Relaxed structures from a DFT study of interstitial F at the Ga core of the 30° Shockley partial in GaAs (F-43m)

They can include metastable forms and reference structures, such as a clean host or a free molecule. Learned potentials proposed many of the starting structures, and made any amorphous part.

The defect in the dipole's cell (As288FGa288, charge +1), relaxed in r2SCAN:
577
Lattice="21.4436 -19.6645 0.9696 20.3312 19.6645 -0.8532 0 0 16.0337" pbc="T T T"
As 12.495 9.399 -0.359
Ga 28.724 10.216 -0.293
As 17.196 6.127 -0.185
As 24.151 6.117 -0.152
Ga 19.515 6.937 -0.152
Ga 26.455 6.937 -0.201
As 19.488 9.391 -0.167
As 26.426 9.386 -0.211
Ga 14.829 10.211 -0.238
Ga 21.804 10.204 -0.16
As 14.854 12.673 -0.213
Ga 24.114 13.474 -0.154
As 21.912 2.846 -0.07
Ga 17.262 3.676 -0.119
Ga 24.214 3.666 -0.091
As 21.805 12.658 -0.127
Ga 17.186 13.484 -0.138
As 17.25 15.94 -0.057
As 24.137 15.928 -0.081
Ga 22.03 0.395 0.046
Ga 19.581 16.776 -0.028
As 12.971 -0.462 0.141
Ga 15.217 0.408 0.053
Ga 12.989 -2.922 0.286
Ga 26.846 -2.87 0.252
As 29.294 -6.946 0.406
As 31.646 -3.589 0.411
Ga 10.73 -6.309 0.466
Ga 31.622 -6.077 0.5
As 10.758 -3.901 0.474
As 8.393 -7.014 0.59
Ga 6.1 -2.905 0.715
Ga 34.015 -2.818 0.87
As 6.139 -0.431 0.852
Ga 3.902 0.439 0.956
As 41.213 -0.424 1.085
Ga 38.92 0.411 1.14
As 4.221 2.881 1.198
Ga 6.583 3.681 1.264
As 34.262 -0.402 1.356
As 6.637 6.138 1.367
Ga 34.486 3.745 1.508
As 34.531 6.187 1.535
Ga 8.982 6.921 1.557
Ga 11.328 10.245 1.618
As 11.428 2.803 1.681
As 32.192 3.006 1.699
As 13.69 6.124 1.72
Ga 29.9 7.008 1.681
As 29.889 9.443 1.696
As 9.581 -0.626 1.761
Ga 13.743 3.668 1.796
As 27.621 6.13 1.792
Ga 16.017 6.939 1.802
As 16.001 9.396 1.779
As 22.96 9.386 1.84
Ga 18.326 10.208 1.834
Ga 25.269 10.2 1.802
As 25.262 12.65 1.832
As 18.434 2.852 1.91
As 25.383 2.852 1.915
Ga 20.745 3.667 1.922
Ga 27.682 3.673 1.853
As 20.68 6.119 1.861
Ga 22.991 6.933 1.852
As 18.341 12.664 1.867
Ga 20.66 13.484 1.887
As 30.068 -0.405 1.977
Ga 25.499 0.4 2.032
As 20.71 15.939 1.968
Ga 23.026 16.771 1.952
As 16.282 -0.419 2.113
As 23.208 -0.427 2.059
Ga 11.765 0.39 2.074
Ga 18.581 0.404 2.071
As 18.723 -16.791 2.197
Ga 21.038 -15.961 2.167
As 21.106 -13.506 2.246
As 21.041 -3.691 2.192
Ga 16.412 -2.871 2.216
Ga 23.35 -2.877 2.197
Ga 16.5 -12.667 2.309
Ga 23.427 -12.689 2.258
As 16.504 -10.219 2.332
As 23.449 -10.233 2.288
Ga 18.813 -9.407 2.289
Ga 25.774 -9.421 2.332
As 18.789 -6.956 2.273
As 25.767 -6.964 2.308
Ga 14.158 -6.159 2.35
Ga 21.1 -6.143 2.258
As 14.119 -3.706 2.305
As 28.051 -3.686 2.29
Ga 30.366 -2.819 2.33
Ga 32.222 0.643 2.32
Ga 28.091 -6.143 2.381
Ga 9.556 -3.014 2.404
As 30.45 -10.267 2.485
Ga 11.876 -9.438 2.465
As 11.862 -6.997 2.493
As 32.795 -6.942 2.538
Ga 7.233 -6.205 2.61
As 7.25 -3.761 2.665
Ga 7.491 0.409 2.742
Ga 35.14 -6.169 2.758
As 35.202 -3.714 2.843
Ga 37.557 -2.9 2.934
As 2.836 -0.429 2.965
Ga 0.555 0.419 3.02
As 37.843 -0.451 3.156
Ga 35.578 0.352 3.281
As 7.796 2.822 3.257
As 35.631 2.848 3.454
Ga 10.17 3.579 3.607
As 10.164 6.064 3.594
Ga 33.38 6.994 3.554
As 12.495 9.396 3.648
Ga 31.088 3.861 3.696
As 31.05 6.272 3.683
Ga 12.492 6.922 3.699
Ga 28.732 10.23 3.717
As 14.927 2.849 3.844
As 28.85 2.863 3.847
As 17.189 6.121 3.824
Ga 26.461 6.946 3.798
As 19.488 9.391 3.841
As 26.431 9.397 3.796
Ga 14.83 10.203 3.774
Ga 21.805 10.208 3.847
As 14.855 12.663 3.801
As 21.919 2.85 3.936
Ga 17.252 3.667 3.893
Ga 24.219 3.67 3.91
As 24.157 6.123 3.855
Ga 19.51 6.936 3.856
As 21.815 12.665 3.881
Ga 17.185 13.475 3.878
Ga 24.129 13.485 3.853
As 24.179 15.944 3.926
Ga 28.928 0.384 3.991
As 17.245 15.93 3.967
Ga 19.572 16.767 3.99
As 19.768 -0.421 4.07
As 26.642 -0.423 4.065
Ga 15.058 0.405 4.085
Ga 22.061 0.4 4.054
As 22.185 -16.785 4.163
Ga 17.585 -15.961 4.225
Ga 24.515 -15.956 4.178
As 17.579 -3.692 4.218
As 24.532 -3.696 4.223
Ga 19.88 -2.872 4.188
As 12.733 -0.439 4.196
As 17.645 -13.504 4.293
As 24.586 -13.501 4.265
Ga 19.955 -12.683 4.26
Ga 26.918 -12.69 4.33
As 19.968 -10.228 4.289
Ga 15.352 -9.41 4.348
Ga 22.285 -9.413 4.288
As 15.33 -6.964 4.339
As 22.267 -6.959 4.271
Ga 17.633 -6.143 4.279
Ga 24.587 -6.149 4.296
Ga 12.941 -2.887 4.297
Ga 26.847 -2.869 4.256
As 13.052 -10.238 4.434
As 26.952 -10.229 4.35
As 29.3 -6.94 4.409
As 31.663 -3.588 4.401
Ga 29.286 -9.415 4.46
Ga 10.67 -6.141 4.484
Ga 31.629 -6.074 4.501
As 10.637 -3.663 4.497
As 8.382 -6.99 4.602
Ga 6.168 -2.906 4.718
Ga 34.047 -2.854 4.841
As 6.412 -0.442 4.814
Ga 32.263 0.656 4.825
Ga 4.085 0.413 4.935
As 41.192 -0.434 5.125
Ga 38.923 0.415 5.191
As 4.247 2.869 5.198
As 34.384 -0.436 5.266
Ga 6.597 3.671 5.258
As 6.647 6.133 5.364
Ga 34.521 3.761 5.465
As 34.542 6.198 5.535
As 32.24 2.977 5.634
Ga 8.987 6.921 5.558
Ga 11.329 10.243 5.624
As 11.385 2.78 5.713
As 13.677 6.107 5.733
Ga 29.895 7.019 5.701
As 29.887 9.451 5.712
Ga 13.723 3.644 5.814
Ga 27.668 3.686 5.821
As 27.616 6.141 5.799
Ga 16.01 6.928 5.814
As 15.999 9.386 5.791
As 22.958 9.386 5.848
Ga 18.325 10.201 5.844
Ga 25.266 10.197 5.809
As 25.256 12.646 5.846
As 18.436 2.853 5.915
As 25.377 2.854 5.923
Ga 20.745 3.669 5.925
As 20.679 6.121 5.867
Ga 22.989 6.935 5.855
As 18.344 12.658 5.879
Ga 20.664 13.481 5.895
As 30.263 -0.348 5.97
Ga 18.59 0.405 6.042
As 20.718 15.937 5.974
Ga 23.034 16.777 5.95
As 16.301 -0.425 6.06
As 23.208 -0.424 6.084
Ga 25.501 0.403 6.054
As 18.733 -16.787 6.209
Ga 21.046 -15.954 6.181
As 21.044 -3.688 6.207
Ga 16.411 -2.876 6.209
Ga 23.355 -2.875 6.207
As 21.109 -13.5 6.256
Ga 16.512 -12.662 6.31
Ga 23.428 -12.678 6.268
As 16.508 -10.215 6.344
As 23.454 -10.223 6.296
Ga 18.817 -9.404 6.299
Ga 25.78 -9.411 6.342
As 18.791 -6.953 6.286
As 25.778 -6.952 6.315
Ga 14.162 -6.162 6.343
Ga 21.103 -6.141 6.269
As 14.12 -3.711 6.283
As 28.077 -3.666 6.289
Ga 30.397 -2.787 6.313
Ga 11.626 0.379 6.27
Ga 11.876 -9.44 6.435
As 11.865 -7.001 6.433
Ga 28.106 -6.13 6.384
As 30.451 -10.267 6.49
As 32.793 -6.944 6.543
Ga 7.226 -6.214 6.632
Ga 9.523 -3.011 6.623
As 7.224 -3.775 6.713
Ga 35.137 -6.173 6.767
As 35.193 -3.713 6.852
Ga 37.544 -2.893 6.949
As 2.874 -0.422 6.918
Ga 7.35 0.43 6.944
Ga 0.587 0.418 7
As 37.765 -0.434 7.181
Ga 35.501 0.446 7.248
As 9.516 -0.619 7.253
As 7.758 2.848 7.285
As 35.628 2.899 7.45
Ga 10.148 3.597 7.63
Ga 31.073 3.769 7.629
As 10.155 6.076 7.605
Ga 33.379 7.008 7.55
As 31.07 6.208 7.673
Ga 12.489 6.925 7.707
As 12.495 9.398 7.656
Ga 28.719 10.226 7.729
As 28.819 2.891 7.842
As 17.195 6.127 7.833
Ga 26.448 6.943 7.805
As 26.423 9.391 7.804
Ga 14.83 10.205 7.783
As 14.855 12.668 7.81
Ga 29.011 0.448 7.923
As 14.948 2.847 7.851
As 21.907 2.848 7.943
Ga 17.26 3.677 7.899
Ga 24.205 3.672 7.912
As 24.146 6.122 7.863
Ga 19.514 6.937 7.865
As 19.489 9.39 7.852
Ga 21.804 10.203 7.858
As 21.806 12.657 7.893
Ga 17.187 13.481 7.884
Ga 24.115 13.473 7.865
As 24.139 15.927 7.94
As 17.249 15.94 7.973
Ga 19.583 16.773 7.997
As 19.723 -0.419 8.081
As 26.718 -0.414 8.055
Ga 15.214 0.409 8.07
Ga 22.022 0.397 8.06
As 22.197 -16.786 8.169
Ga 17.606 -15.952 8.234
Ga 24.526 -15.958 8.18
As 17.563 -3.688 8.227
As 24.549 -3.686 8.229
Ga 19.867 -2.87 8.194
As 12.97 -0.461 8.158
As 17.649 -13.498 8.301
As 24.59 -13.503 8.266
Ga 19.96 -12.679 8.27
Ga 26.924 -12.701 8.333
As 19.974 -10.225 8.298
Ga 22.29 -9.409 8.298
As 15.315 -6.958 8.349
As 22.277 -6.954 8.279
Ga 17.622 -6.14 8.288
Ga 24.597 -6.142 8.303
Ga 12.988 -2.921 8.303
Ga 26.87 -2.866 8.256
As 13.03 -10.213 8.44
As 26.952 -10.236 8.357
Ga 15.342 -9.408 8.355
As 29.294 -6.947 8.418
As 31.638 -3.608 8.405
Ga 29.284 -9.423 8.467
Ga 10.73 -6.307 8.484
Ga 31.624 -6.096 8.511
As 10.758 -3.899 8.491
As 8.391 -7.007 8.611
Ga 6.101 -2.904 8.735
Ga 33.998 -2.896 8.842
As 6.143 -0.431 8.876
Ga 3.906 0.439 8.984
As 41.213 -0.427 9.123
As 34.279 -0.432 9.201
Ga 38.923 0.413 9.189
As 4.222 2.881 9.219
Ga 6.583 3.681 9.283
As 6.637 6.138 9.385
Ga 34.548 3.775 9.481
As 34.535 6.206 9.536
Ga 32.206 0.666 9.605
Ga 8.982 6.92 9.573
Ga 11.328 10.237 9.634
As 11.428 2.804 9.698
As 32.224 3.045 9.661
As 13.689 6.125 9.738
Ga 29.901 7.003 9.686
As 29.89 9.438 9.71
As 9.584 -0.626 9.779
Ga 13.743 3.669 9.814
Ga 27.646 3.699 9.841
As 27.613 6.146 9.802
Ga 16.017 6.939 9.822
As 16.001 9.396 9.801
Ga 25.268 10.199 9.82
As 18.432 2.852 9.927
As 25.365 2.854 9.921
Ga 20.743 3.668 9.937
As 20.678 6.119 9.878
Ga 22.988 6.934 9.869
As 22.96 9.386 9.858
Ga 18.326 10.207 9.854
As 25.263 12.65 9.85
As 18.34 12.664 9.889
Ga 20.66 13.482 9.907
As 30.123 -0.417 10.026
Ga 25.502 0.403 10.024
As 20.711 15.938 9.991
Ga 23.027 16.77 9.972
As 16.279 -0.42 10.13
As 23.21 -0.425 10.064
Ga 11.767 0.391 10.091
Ga 18.576 0.404 10.086
As 18.735 -16.789 10.221
Ga 21.051 -15.958 10.19
As 21.045 -3.689 10.207
Ga 16.41 -2.872 10.232
Ga 23.356 -2.875 10.209
As 21.109 -13.503 10.265
Ga 16.513 -12.662 10.319
Ga 23.431 -12.686 10.276
As 16.506 -10.216 10.346
As 23.453 -10.229 10.305
Ga 18.816 -9.405 10.304
Ga 25.779 -9.417 10.349
As 18.791 -6.954 10.288
As 25.774 -6.957 10.324
Ga 21.103 -6.141 10.273
As 14.118 -3.708 10.322
As 28.068 -3.677 10.306
Ga 14.157 -6.161 10.366
Ga 28.102 -6.142 10.397
Ga 9.557 -3.014 10.423
Ga 30.407 -2.869 10.361
As 30.448 -10.268 10.501
Ga 11.876 -9.441 10.479
As 11.862 -7 10.51
As 32.791 -6.95 10.555
Ga 7.233 -6.203 10.63
As 7.251 -3.76 10.685
Ga 35.131 -6.166 10.773
Ga 7.496 0.41 10.762
As 35.177 -3.701 10.859
Ga 37.531 -2.892 10.949
As 2.832 -0.43 10.99
Ga 0.55 0.417 11.051
As 37.71 -0.426 11.159
Ga 35.437 0.452 11.266
As 7.798 2.822 11.275
As 35.614 2.904 11.472
Ga 10.171 3.58 11.625
As 10.164 6.065 11.611
Ga 33.382 6.982 11.571
Ga 31.021 3.816 11.679
As 31.054 6.235 11.676
Ga 12.493 6.923 11.717
As 12.494 9.398 11.668
Ga 28.735 10.223 11.735
As 28.787 2.889 11.849
As 17.19 6.12 11.842
Ga 26.458 6.947 11.82
As 26.431 9.397 11.814
Ga 14.826 10.213 11.792
As 14.846 12.678 11.82
As 14.927 2.849 11.862
Ga 17.253 3.666 11.911
Ga 24.214 3.671 11.927
As 24.156 6.123 11.871
Ga 19.511 6.934 11.875
As 19.489 9.389 11.859
Ga 21.806 10.206 11.866
As 21.817 12.663 11.899
Ga 17.178 13.486 11.892
Ga 24.13 13.483 11.872
As 24.182 15.942 11.944
Ga 28.887 0.445 11.975
As 21.916 2.849 11.951
As 17.229 15.944 11.98
Ga 19.56 16.772 12.004
As 19.766 -0.423 12.081
As 26.629 -0.429 12.054
Ga 15.058 0.405 12.104
Ga 22.058 0.399 12.062
As 22.185 -16.787 12.188
Ga 17.6 -15.954 12.243
Ga 24.515 -15.957 12.199
As 17.578 -3.695 12.233
As 24.533 -3.695 12.237
Ga 19.879 -2.874 12.202
As 12.734 -0.44 12.214
As 17.641 -13.499 12.312
As 24.584 -13.503 12.284
Ga 19.955 -12.682 12.277
Ga 26.916 -12.693 12.348
As 19.967 -10.227 12.306
Ga 22.285 -9.413 12.305
As 22.268 -6.959 12.287
Ga 24.588 -6.15 12.312
Ga 17.632 -6.146 12.295
Ga 12.942 -2.889 12.315
Ga 26.851 -2.877 12.273
As 13.047 -10.248 12.449
As 26.948 -10.232 12.368
Ga 15.349 -9.417 12.364
As 15.327 -6.969 12.354
As 29.292 -6.949 12.431
As 31.65 -3.621 12.439
Ga 29.282 -9.423 12.478
Ga 10.671 -6.145 12.502
Ga 31.625 -6.105 12.527
As 10.638 -3.666 12.515
As 8.384 -6.995 12.619
Ga 6.17 -2.906 12.736
As 6.415 -0.442 12.831
Ga 34.01 -2.853 12.864
Ga 4.09 0.412 12.952
As 41.133 -0.427 13.131
As 34.239 -0.405 13.226
Ga 38.842 0.415 13.204
As 4.25 2.868 13.216
Ga 6.598 3.671 13.276
As 6.647 6.132 13.381
Ga 34.507 3.767 13.513
As 32.189 3.059 13.629
As 34.531 6.202 13.563
Ga 8.987 6.921 13.575
Ga 11.328 10.243 13.645
As 11.387 2.78 13.73
Ga 29.906 6.99 13.722
As 29.892 9.429 13.722
Ga 13.724 3.644 13.832
As 13.678 6.107 13.751
As 27.616 6.139 13.818
Ga 16.009 6.93 13.829
As 15.998 9.39 13.804
Ga 25.267 10.194 13.83
Ga 32.15 0.664 13.869
As 25.369 2.85 13.939
As 18.439 2.852 13.933
Ga 20.748 3.667 13.945
Ga 27.655 3.689 13.881
As 20.681 6.118 13.885
Ga 22.991 6.932 13.876
As 22.959 9.383 13.866
Ga 18.324 10.204 13.858
As 25.257 12.643 13.864
As 18.341 12.662 13.889
Ga 20.662 13.483 13.909
As 30.024 -0.443 13.953
As 20.715 15.94 13.984
Ga 23.032 16.777 13.963
As 16.303 -0.426 14.077
As 23.2 -0.428 14.089
Ga 18.594 0.403 14.059
Ga 25.49 0.398 14.065
As 18.712 -16.79 14.236
Ga 21.032 -15.958 14.2
As 21.041 -3.691 14.221
Ga 16.412 -2.878 14.226
Ga 23.351 -2.878 14.223
As 21.099 -13.504 14.275
Ga 16.506 -12.664 14.335
Ga 23.42 -12.684 14.286
As 23.446 -10.229 14.314
Ga 18.813 -9.406 14.317
As 18.788 -6.955 14.303
As 25.765 -6.964 14.334
Ga 21.1 -6.144 14.286
As 14.12 -3.714 14.3
As 28.047 -3.692 14.318
Ga 11.628 0.379 14.288
As 16.503 -10.217 14.362
Ga 25.773 -9.421 14.361
Ga 14.162 -6.166 14.36
Ga 28.091 -6.151 14.409
Ga 30.373 -2.86 14.36
As 30.451 -10.267 14.508
Ga 11.877 -9.449 14.455
As 11.866 -7.009 14.45
As 32.791 -6.945 14.571
Ga 7.227 -6.217 14.648
Ga 9.524 -3.013 14.639
As 7.226 -3.778 14.729
Ga 35.127 -6.147 14.787
As 35.17 -3.682 14.884
As 2.862 -0.42 14.923
Ga 37.525 -2.878 14.964
Ga 0.571 0.418 14.996
Ga 7.353 0.43 14.96
As 37.674 -0.417 15.194
As 9.518 -0.62 15.269
Ga 35.362 0.416 15.344
As 7.76 2.849 15.302
As 35.579 2.881 15.494
Ga 10.149 3.598 15.647
As 10.155 6.077 15.622
Ga 33.368 6.999 15.592
F 32.328 0.696 15.682
Ga 31.084 3.752 15.721
As 31.062 6.197 15.707
Ga 12.489 6.926 15.725
As 14.949 2.847 15.868
As 28.822 2.866 15.866
Ga 28.95 0.412 15.98
As 19.729 -0.42 16.098
As 26.661 -0.422 16.078
As 22.191 -16.788 16.183
Ga 24.522 -15.96 16.195
As 17.563 -3.689 16.244
As 24.531 -3.696 16.248
Ga 19.867 -2.871 16.212
Ga 17.561 -15.965 16.256
As 17.634 -13.507 16.323
As 24.587 -13.505 16.282
Ga 19.947 -12.687 16.288
Ga 26.922 -12.702 16.349
As 19.966 -10.232 16.316
Ga 22.283 -9.416 16.316
As 22.268 -6.962 16.296
Ga 24.586 -6.151 16.322
Ga 17.621 -6.141 16.305
As 26.951 -10.238 16.375
Ga 15.339 -9.41 16.376
As 15.314 -6.96 16.367
As 13.029 -10.218 16.463
Ga 29.284 -9.422 16.486
